Q: What does r²SCAN+rVV10 give for BiCa4I5 [C2/m]?
A: The shear modulus is 13 GPa and the Young's modulus is 32 GPa.

Task: estimate the r2SCAN meta-GGA result for BaLa2Hf6N9 [C2/m].
Answer: shear modulus 136 GPa and Young's modulus 329 GPa

Q: What does DFT (PBEsol) give for IrCaSi [P4/nmm]?
A: The shear modulus is 57 GPa and the Young's modulus is 139 GPa.

Task: estimate the r2SCAN meta-GGA result for Zr3KO2N2 [P63/mmc].
Answer: shear modulus 98 GPa and Young's modulus 246 GPa